First-principles data

formula  case  functional  remark  log₁₀ of the reaction probability per gas-surface collision at 300 °C, without blocking by the layer
reaction Ru(C6H6)(chd)* → Ru(cyclo[CH2CHCHCHCHCH])(C6H6)* + H* on Ru(10-15) precovered with 5.9 O per nm²  1.69 nm² cell, chd: 1,3-cyclohexadiene  harmonic transition-state theory on RPBE//rev-vdW-DF2  the barrier may be far too high, as the path may not begin at the reactant's lowest pose; the layer rearranges into a higher form than its reference, and a lower one may exist; the search may have missed a lower arrangement of the layer; the barrier may be too low, as DFT didn't follow the whole path; may be too fast, as any rise to the separated fragments isn't counted  -7.2
the reaction Mo(CH2CHCHCH2)3* → Mo(CH2CHCHCH2)2(CH2CHCHCH)* + H* on Mo(110) precovered with 9.1 NH per nm²  1.75 nm² cell  harmonic transition-state theory on optB88-vdW//rev-vdW-DF2  the same calculation in rev-vdW-DF2 missed its lab check on clean surfaces' barriers; the layer has a lower arrangement that the search missed; the barrier may be too low, as DFT didn't follow the whole path; any barrier to entering the layer is left out; may be too fast, as any rise to the separated fragments isn't counted  0.0